Computed values

Task: estimate the HSE06 ΔSCF on r2SCAN geometries result for the (Sb_Ge + Va_O) complex in argutite (GeO2) (charge +1, atom: Ge with 5 O at 1.80 to 1.90 Å, 2.1 Å from the defect) (remark: such values missed their lab check).
Answer: core-level Ge 2p binding-energy shift (relative to the perfect crystal) 0.38 eV

Task: estimate the PBEsol ΔSCF on HSE06 geometries result for a Ge atom (bonded to 3 Si at 2.41 to 2.43 Å; 2.1 Å from the defect's centre; 1.9 Å into the Si0.5Ge0.5 from the interface) at a Si vacancy (charge -2; 0.7 Å into the Si0.5Ge0.5 from the interface) in a stack of coherently strained Si0.5Ge0.5 on (001) silicon (remark: atoms' shifts narrowly missed their lab check; one small model of the interface).
Answer: core-level Ge 2p binding-energy shift (relative to the mean line inside the Si0.5Ge0.5 without the defect) -1.09 eV, initial-state part of the Ge 2p shift (relative to the mean line inside the Si0.5Ge0.5 without the defect) -1.06 eV and final-state (screening) part of the Ge 2p shift (relative to the mean line inside the Si0.5Ge0.5 without the defect) -0.03 eV